HSE06's gap, shifted by Allen-Heine-Cardona theory (r2SCAN) and a learned potential's expansion (of a structure that only it relaxed) predicts that Sr2AlNbO6 (Fm-3m) has a band gap energy E<sub>g</sub> at T = 300 K (phonons calculated with r2SCAN) of 3.94 eV. HSE06's gap, shifted by Allen-Heine-Cardona theory (r2SCAN) and a learned potential's expansion (of a structure that only it relaxed) predicts that layered perovskite distrontium titanate has a band gap energy E<sub>g</sub> at T = 300 K (phonons calculated with r2SCAN) of 3.04 eV. HSE06's gap, shifted by Allen-Heine-Cardona theory (r2SCAN) and a learned potential's expansion (of a structure that only it relaxed) gives Be2C (Fm-3m) a band gap energy E<sub>g</sub> at T = 300 K (phonons calculated with r2SCAN) of 1.67 eV. HSE06's gap, shifted by Allen-Heine-Cardona theory (r2SCAN) and a learned potential's expansion (of a structure that only it relaxed) predicts that MgB<sub>4</sub> (magnesium tetraboride) (#62) has a band gap energy E<sub>g</sub> at T = 300 K (phonons calculated with r2SCAN) of 0.53 eV.